DFT results

- t-Hf<sub>0.5</sub>Zr<sub>0.5</sub>O<sub>2</sub> (101) slab in vacuum (P42/nmc, 3 cation layers), indexed on a 3.6 × 3.6 × 5.2 Å cell, Hf and Zr in alternate planes, with 4 × (O replaced by 2 F) on each face per 45 Å² cell: r2SCAN+rVV10 (remark: not checked against measurements; it may have no barrier to the lower form; only metastable; the k-mesh can miss a band edge) ionisation energy (face with the higher vacuum level) 10.43 eV, ionisation energy (face with the lower vacuum level) 10.37 eV, electron affinity (face with the higher vacuum level) 5.42 eV, electron affinity (face with the lower vacuum level) 5.37 eV, calculated band gap (counting any surface states) 5.01 eV